First-principles data

CaAuIn (Pnma, orthorhombic) by r2SCAN+rVV10 -> theoretical density 8.29 g/cm³, energy relative to competing phases -44 meV per atom, cohesive energy 3.64 eV per atom, DOS at the Fermi level 0.38 per eV per atom
Sc2CS (P63/mmc, hexagonal), phosphorus atom occupying a sulfur lattice site (PS) by the study of a defect (r2SCAN+rVV10, against HSE06's band edges) -> mid-gap defect formation energy in the most favourable chemical-potential limit 0.87 eV